HSE06 on r²SCAN geometries predicts that an O atom (bonded to 2 In and 2 Ga; 3.86 Å from the defect) at an O vacancy (charge 0; the missing O was bonded to 2 In, 1 Ga and 1 Zn; nearest metals Ga at 1.4 Å, Zn at 1.6 Å, In at 2.5 Å, In at 2.9 Å and Ga at 3.1 Å) in low-density amorphous InGaZnO₄ (5.53 g/cm³) (remark: such values missed their lab check; a learned potential made the glass) has a NQCC C_Q for ¹⁷O of -2.73 MHz.